Computed values

Crystal  System  Method  Remark  Result
Al adatom on Al2La(331) (C15 phase, La-terminated)  unreconstructed surface, lowest-energy termination  r2SCAN  this method missed its lab check on pure metals' adatoms; a lower path may exist; uses lower magnetic states in which it wasn't relaxed; this ideal face wouldn't be stable in equilibrium  migration barrier (across [-110]) 2.11 eV
diffusion of the Si vacancy along the (011) twin boundary in C54 TiSi2  with a the shortest axis and c the longest  PBEsol  not checked against measurements  migration barrier (along [100]) 0.65 eV; migration barrier (along [01-1]) 0.70 eV; migration barrier in the easiest direction minus the bulk's 0.17 eV; migration barrier in the easiest direction minus the bulk's, plus the segregation energy -0.24 eV